[r²SCAN] Sr2TiSiO6 (space group P212121): density = 4.06 g/cc, energy above the convex hull of competing phases = 66 meV per atom, cohesive energy per atom = 6.29 eV atom⁻¹
[r²SCAN] AlLiB4C4 (space group P21/c, no. 14): formation energy = -0.2 eV atom⁻¹
[r²SCAN] Ba2CuTiN3 (space group Pmma): formation energy = -1.0 eV atom⁻¹
[r²SCAN] Mn6NbTa2Ti3Ge5Si (space group Amm2, no. 38): formation energy = -0.5 eV atom⁻¹
[r2SCAN+rVV10] InAlSe2S (space group C2/m): V/N = 24 Å³ per atom
[r2SCAN+rVV10] tetragonal CoSe (space group P4/nmm, no. 129): formation energy = -0.2 eV atom⁻¹; vs expt.: CoSe (P63/mmc): formation enthalpy = -0.317 eV/atom (298 K)
[r2SCAN+rVV10] Al3SbAs2 (space group Imm2, no. 44): V/N = 25 Å³ per atom
[r2SCAN+rVV10] TiGeNbTe4 (space group Cm, no. 8): density = 6.57 g/cc, energy above the convex hull of competing phases = 182 meV per atom, cohesive energy per atom = 4.13 eV atom⁻¹, electronic DOS g(EF) = 0.33 per eV per atom
[r²SCAN] Fe2MnY3C6 (space group Amm2, no. 38): density = 5.61 g/cc, energy above the convex hull of competing phases = 19 meV per atom, cohesive energy per atom = 6.19 eV atom⁻¹, electronic DOS g(EF) = 0.28 per eV per atom
[r2SCAN+rVV10] Cr2PdRb2Te4 (space group P42/nnm, no. 134): formation energy = -0.6 eV atom⁻¹
[r²SCAN] FePaO4 (space group I41/amd): magnetization M = 0.0 μB per atom
[r2SCAN+rVV10] (120)-oriented Tc2BiNaO6 surface (space group Pmn21, no. 31): E_surf = 1.5 J m-2
[r²SCAN] Pt (space group Fm-3m, no. 225): elastic shear modulus = 50 GPa, tensile modulus = 142 GPa; vs expt.: shear modulus = 61 GPa (fcc), Young's modulus = 172 GPa (293 K)
[r²SCAN] Al2Mn2La (space group I4/mmm, no. 139): density = 4.76 g/cc, cohesive energy per atom = 3.80 eV atom⁻¹, electronic DOS g(EF) = 0.514 per eV per atom
[r²SCAN] Co6B (space group Cmcm): energy above the convex hull of competing phases = 23 meV per atom, cohesive energy per atom = 4.99 eV atom⁻¹, electronic DOS g(EF) = 0.79 per eV per atom
[r2SCAN+rVV10] NiZn3Te5 (space group Pm, no. 6): formation energy = -0.4 eV atom⁻¹